Computed values

bare (010) surface of NiSi (space group Pnma, b < a and b < c), surface Ni atom (bonded to 4 Si, and to 2 C of the adsorbate; 0.2 Å above the adsorbate-free surface's top heavy atom) beside reacted MgCp2 (split into C5H5Mg (on Ni) and C5H5 (on Ni and Si)), coverage = 0.89/nm2 by RPBE ΔSCF on r2SCAN+rVV10 geometries (remark: its lab check passed, but had no case like this; the thin slab distorts; the surface is metastable, as it has a lower form; its calibration, in a metal, may not carry over; other products may be lower) => nickel 2p3/2 electron binding energy below the Fermi level after calibration against a single experimental peak 853.07 eV